Calculated properties

•N≡Si2Ga dangling bond with an added F, near the interface of Si$_{3}$N$_{4}$ on polar-face Al$_{0.25}$Ga$_{0.75}$N, 1.4 Å deep in a-Si$_{3}$N$_{4}$ beyond interface no. 1 (metal-polar Al$_{0.25}$Ga$_{0.75}$N(0001)) by DFT-r2SCAN (remark: one site in one model; one charge is only metastable; the glass itself may hold the carrier; a lower structure may be missing; a nearby site is lower; a lower state of another sort isn't counted; the carrier is trapped on other atoms nearby; the same calculation in HSE06 missed its lab check) => transition level above valence band of Al0.25Ga0.75N (+1/0) 0.39 eV
V_O near the SiO$_{2}$/Al$_{0.25}$Ga$_{0.75}$N interface on the polar faces of Al$_{0.25}$Ga$_{0.75}$N, interface 2 between Al$_{0.25}$Ga$_{0.75}$N (N face, (000$\bar{1}$)) and amorphous SiO$_{2}$, 5.8 Å into the SiO$_{2}$, 2 Si nearest neighbours by DFT-HSE06 (remark: one site in one model; a metastable level; a nearby site is lower; a lower state of another sort isn't counted; this method missed its lab check) => transition level above valence band of Al0.25Ga0.75N (+1/0) 1.18 eV, transition level below conduction band of Al0.25Ga0.75N (+1/0) 2.54 eV, transition level above valence band of amorphous SiO2 (+1/0) 2.01 eV, transition level below conduction band of amorphous SiO2 (+1/0) 5.46 eV